First-principles data

## A15 V₃As (space group Pm3̄n), (110) face, outermost layer half a plane of As, subsurface V
DFT-r2SCAN results
work function φ: 4.10 eV